Simulation summary

1. orthorhombic O$_{5}$SrTi$_{2}$ (Cmcm, No. 63): TASK theoretical band gap 3.1 eV
2. orthorhombic In$_{2}$O$_{4}$Sr (Pnma, No. 62): r2SCAN, of the electrons alone, at long wavelengths refractive index 2.045, birefringence 0.047